We ran PBE0-D3(BJ) on gaseous Ca(guan)2 (guan: N,N'-diisopropyl-2-dimethylamidoguanidinato) and found that its closest Ca-N separation between the central atom and its ligands is 2.325 Å, its longest Ca–N coordination distance at the Ca center is 2.334 Å, its q_IAO of the central Ca is 1.75 e and its QTAIM charge on the central Ca is 1.59 e.
We ran PBE0-D3(BJ) on gaseous [Ca(NEt2)2]2 and found that its closest Ca-N separation between the central atom and its ligands is 2.225 Å, its longest Ca–N coordination distance at the Ca center is 2.538 Å, its q_IAO of the central Ca is 1.75 e, its QTAIM charge on the central Ca is 1.55 e and its internuclear distance between the central atoms is 2.986 Å.